First-principles data

Formula & Symmetry & Theory & Remark & Result \\
\hline
trigonal HfSnSSe3 & P3m1, #156 & GLLB-SC & - & computed smallest direct gap 1.837 eV \\
cubic Hf2TiAl intermetallic & Fm-3m, #225 & HSE06 & doubtful & lowest optical phonon at the zone centre (negative if imaginary) 120.6 cm⁻¹ \\
monoclinic In2GeBi2 & C2/m, #12 & r²SCAN & doubtful & formation energy 0.2 eV per atom \\
monoclinic Sc6Cr2InS3 (scandium chromium indium sulfide) & C2/m, #12 & MACE-MPA-0 (machine-learned potential) & not the ground state & shear modulus (Hill average) 27.71 GPa; Young's modulus (Hill average) 72.27 GPa; Poisson's ratio (Hill average) 0.304; longitudinal speed of sound in a polycrystal 4.968 km/s; transverse speed of sound in a polycrystal 2.636 km/s; elastic Debye temperature 321.6 K \\
trigonal SrLi2S2 (strontium lithium sulfide) & P-3m1, #164 & vdW-DF3-opt2 & - & elastic Debye temperature 421.8 K \\
tetragonal Rh3PtAl4 intermetallic & P4/mmm, #123 & LAK & - & formation energy -1.1 eV per atom \\
tetragonal Ir3ZnGa2 intermetallic & P4/mmm, #123 & v2-sregTM & - & density of states within about 0.2 eV of the Fermi level 0.172 states/eV per atom \\
trigonal YGa4ScN6 (yttrium gallium scandium nitride) & P3m1, #156 & r²SCAN & - & static dielectric constant 12 \\